antipolar orthorhombic (Pbca) Hf0.5Zr0.5O2 with Y on 3.12% of the cation sites and P on 3.12% of the cation sites, stress-free, one quasi-random Hf15Zr15YPO64 cell / r2SCAN+rVV10 / mean Y charge state from Bader partitioning, positive for electron loss 2.25 e / mean Hf charge state from Bader partitioning, positive for electron loss 2.73 e / mean Zr charge state from Bader partitioning, positive for electron loss 2.69 e / mean P charge state from Bader partitioning, positive for electron loss 3.83 e / mean O charge state from Bader partitioning, positive for electron loss -1.36 e